## Au$_{2}$HfAl in Fm-3m, (111)-oriented surface, outermost layer Al, subsurface Au and, on the other side, outermost layer Au, subsurface Hf
r2SCAN meta-GGA results
mean surface energy: 1.27 J/m²
mean tensile surface stress averaged over directions: 3.0 N/m

## monoclinic Cr$_{3}$Se$_{4}$, (001)-oriented surface, outermost layer a half layer of Cr, subsurface Se
r2SCAN meta-GGA results
mean surface energy: 0.89 J/m²
mean tensile surface stress averaged over directions: 0.5 N/m